First-principles data

Q: What does r2SCAN give for BaCdOSe (No. 63)?
A: The net moment is 0.00 μB per atom.

Q: What does r2SCAN give for Li6MgI8 (Fm-3m)?
A: The bulk modulus is 19 GPa.

In the lab, Mo0.5Ru0.5 (alloy) shows a band gap of 0 eV (a metal, no gap).
Q: What does PBEsol+DMFT at 600 K with a fixed double counting, paramagnetic give for MoRu (No. 65)?
A: The paramagnet's gap by DMFT is 0.0 eV, the mass enhancement by DMFT is 1.12, the electronic heat capacity coefficient γ by DMFT, per formula unit is 2.7 mJ/(mol K²), the instantaneous local moment by DMFT is 1.764 μB and the lasting local moment by DMFT is 0.08 μB.

Task: estimate the r2SCAN result for Co3Ga2Ge (No. 65).
Answer: bulk modulus 186 GPa

Q: What does r2SCAN+DMFT at 600 K give for In3VO6 (No. 206) (double counting: following, bands: r2scan, kelvin: 600)?
A: The magnetic ions' share of the states at the poorer edge of the gap by DMFT, taken as 0 if there is no gap or a wide band sets it is 79 %.

Q: What does AFQMC on cohesion (against r2SCAN+rVV10) give for PbCl2-type barium bromide chloride (No. 62)?
A: The correction by AFQMC to the cohesive energy is -0.14 eV per atom.

Task: estimate the r2SCAN result for the (110) spinel manganese thiochromite surface.
Answer: surface energy 1.04 J/m²

Task: estimate the r2SCAN+rVV10 result for a (150)-oriented surface of Pb5ZrTi4O15 (PZT 20/80) (No. 35).
Answer: surface energy 1.04 J/m²

Q: What does r2SCAN+rVV10 give for the (001) Hf15SiO32 surface (No. 115)?
A: The surface energy is 1.76 J/m².

Task: estimate the r2SCAN+rVV10 result for the (110) In2SnS surface (No. 122).
Answer: surface energy 0.50 J/m²

Q: What does r2SCAN give for Co3Sn2 (No. 62)?
A: The net moment is 0.83 μB per atom.

Q: What does r2SCAN give for the (001) surface of Ba4OF6 (P-42m)?
A: The surface energy is 0.37 J/m².

Q: What does r2SCAN+rVV10 give for KTe3O6F (No. 148)?
A: The shear modulus is 18 GPa and the Young's modulus is 46 GPa.

Task: estimate the derived from the RPA on the spins' coupling (on r2SCAN+U's orbitals) result for ilmenite-type NiMnO3.
Answer: lead of the best antiparallel order over parallel spins by the RPA 95 meV per magnetic atom

Task: estimate the HSE06 result for C2N2SeS2 (Pnma).
Answer: calculated band gap 3.15 eV

Q: What does AFQMC on cohesion (against r2SCAN+rVV10) give for SbSiSe (No. 12)?
A: The correction by AFQMC to the cohesive energy is -0.01 eV per atom.